{"compound": "AgCuHgSiS₄", "space_group": "I4̄, #82", "system": "(100) face, film thickness 8.3 Å", "method": "LDA", "remark": "doubtful: it includes the strain energy of another functional's geometry", "surface energy per unit area [J/m2]": 0.76}
{"compound": "VSn2", "system": "(0001) film, about 7 Å thick, with Pb for the outermost Sn", "method": "HSE06", "net spin moment [μ_B/atom]": 1.12}